Simulation summary

At the r2SCAN level, interstitial Au in PbZrO3 in Pbam (remark: this charge state isn't settled) shows a distance from the Au atom to its nearest neighbour, O (charge +5) of 2.00 Å and a distance from the Au atom to its nearest neighbour, O (charge -5) of 2.67 Å.